Calculated properties

compound & symmetry & theory & result & measured \\
\hline
BaBi$_2$F$_8$ (barium bismuth fluoride) & I222 & DFT-PBE & density 6.92 g/cm³; energy above competing phases 37 meV/atom; cohesive energy 4.27 eV/atom & - \\
MgFeAs (magnesium iron arsenide) & Pnma & DFT-r2SCAN & volume 16.1 Å³ per atom & - \\
YMgAg intermetallic & P-62m & DFT-r2SCAN & magnetic moment 0.00 μB per atom & - \\
Co$_2$Si$_5$O$_{12}$ & P222 & r2SCAN+U & largest atomic moment 2.51 μB; magnetisation 0.00 T; lead of parallel spins over the best other order -10 meV per magnetic atom & - \\
Ba$_2$AlSbO$_6$ & Fm-3m & r2SCANh & volume 12.6 Å³ per atom & - \\
LuPdAl$_2$ intermetallic & Cmcm & DFT-r2SCAN & volume 18.1 Å³ per atom & - \\
Ti$_4$NbS$_5$ (titanium niobium sulfide) & P-6m2 & DFT-r2SCAN & bulk modulus 157 GPa & - \\
KMnO4 & I41/a & r2SCAN+U & formation energy -1.36 eV per atom & KMnO4 (Pnma): formation enthalpy -837.2 kJ/mol (298.15 K) \\
Y$_6$Ni$_2$Sn intermetallic & Immm & DFT-r2SCAN & volume 25.8 Å³ per atom & - \\
LaPdAuInBi & P4/nmm & DFT-PBE & magnetic moment 0.00 μB per atom & - \\
MnPtO$_3$ (manganese platinum oxide) & R-3 & r2SCAN+U & volume 11.4 Å³ per atom & - \\
TaMnB$_4$ (tantalum manganese boride) & P6/mmm & DFT-r2SCAN & largest atomic moment 2.92 μB; magnetisation 0.66 T; size of the spin polarisation at Fermi level 4 %; lead of parallel spins over the best other order 8 meV per magnetic atom & - \\
MgCN$_2$ & R-3m & r2SCAN, on the structure from r2SCAN+rVV10, of the electrons alone & refractive index in r2SCAN 1.794; birefringence in r2SCAN 0.508 & - \\
Na$_3$VCl$_6$ (sodium vanadium chloride) & P2$_1$/c & DFT-r2SCAN & volume 22.5 Å³ per atom & - \\
MoIBr2 & Cmcm & r2SCAN+U & volume 35.9 Å³ per atom & - \\
Li2NbH7 & P1 & DFT-r2SCAN & volume 8.4 Å³ per atom & - \\
Tl2HfSe3 & P21/m & DFT-PBE & density 7.70 g/cm³; energy above competing phases -8 meV/atom; cohesive energy 3.94 eV/atom & - \\
AgTe2I & P21/c & DFT-HSE06 & theoretical least direct gap 1.70 eV & - \\
Hf$_3$Nb$_2$Ge$_3$ (hafnium niobium germanide) & P6$_3$/mcm & DFT-r2SCAN & volume 18.1 Å³ per atom & - \\
Rb7Ni2F11 & I4/mmm & r2SCAN+U & density 4.20 g/cm³; energy above competing phases 2 meV/atom & - \\
BaMg2Mo3O12 & P213 & r2SCAN+U & formation energy -2.40 eV per atom & - \\
PbNbSe$_2$ (lead niobium selenide) & P-6m2 & DFT-r2SCAN & magnetic moment 0.00 μB per atom & - \\
rock-salt CsI & - & DFT-HSE06 & theoretical least direct gap 4.84 eV; density 3.58 g/cm³ & CsI (CsCl type, Pm-3m): density 4.51 g/cm³; CsI (Pm-3m): band gap 6.4 eV (host lattice of activated phosphor) \\
LiNiO$_2$ (lithium nickel oxide) & Pmmn & r2SCAN+U & mass that the first step gives off as O2 8.2 % & - \\